Simulation summary

crystal, symmetry, case, functional, remark, E_vac − EF [eV]
YRh2As2, "P4/nmm, #129", "(100) facet, 8.3 Å slab", r2SCAN+SOC, -, 4.18
Co3Al2Si, "P4/mmm, #123", "(110) facet, 7.9 Å slab", HISS, doubtful: the result may owe much to the strain of another method's geometry, 4.53
HfRhPtIn, -, "(100)-oriented slab, thickness ~8 Å, Ga replacing the outermost In atoms", DFT-HSE06, -, 4.34
Ir4Al, -, "(100)-oriented slab, ≈9-Å-thick layer, film plane {310} in the underlying cubic frame, outermost Ir exchanged for Co", DFT-PBEsol, -, 4.72
CoAuCu4Sn6, "P-3m1, #164", "(10-10) facet, 3.5 Å slab", DFT-PBEsol, -, 4.46
Pt3PdNi4, "P4mm, #99", "(110) facet, 9.5 Å slab", DFT-PBEsol, -, 5.35
U2SbN2, "P-3m1, #164", "(11-20) facet, 7.6 Å slab", DFT (LDA), -, 3.56
Ta4MoCr, "P4/mmm, #123", "(110) facet, 11.2 Å slab", DFT-r2SCAN, -, 4.71